DFT results

Compound; System; Theory; Remark; Result
chlorinated α-Al2O3(0001), with 5.1 terminal Cl and 5.1 bridging OH per nm²; reaction O-H* + InMe3 → O-InMe2* + CH4 (first ligand exchange), 1.37 nm² cell; r2SCAN+rVV10; -; ΔZPE (separated reactants → separated products) -0.06 eV
hydroxylated m-HfO2(-111) surface with 2.3 nm⁻² terminal and 2.3 nm⁻² bridging OH; "reaction O-TaCl4* + H2O → O-TaCl3(OH)* + HCl (co-reactant's ligand exchange; following O-H* + TaCl5 → O-TaCl4* + HCl; the grafted Ta is bonded to two O of the surface), simulation box cross-sectional area: 1.31 nm2"; r2SCAN+rVV10; "the reference surface relaxed to a lower form; the surface rearranged as it relaxed"; ΔZPE (separated reactants → separated products) -0.07 eV
Si0.5Ge0.5(100)-(2×1), with one Cl on each dimer atom; etch step Cl(g) → Cl (on its neighbour Si), with none of the surface's bonds parted (the first reaction of Cl• near the Si-Si back bond of (*GeCl)(*Si)2SiCl), near the site: one Si atom starts bonded to Si at 2.35, Ge at 2.38, Ge at 2.40, Ge at 2.40 Å, 1.22 nm² cell; r2SCAN+rVV10; "its electronic state is in doubt; one random arrangement of the alloy; without the halogen atom's spin-orbit coupling"; zero-point energy correction to the reaction energy, from separated reactants to product 0.02 eV
bare Ru(0001); reaction AlHMe2 → AlMe2* + H* (dissociative adsorption), 1.01 nm² cell; r2SCAN+rVV10; other bonds change too; zero-point energy correction to the reaction energy from the separated reactants to the product -0.02 eV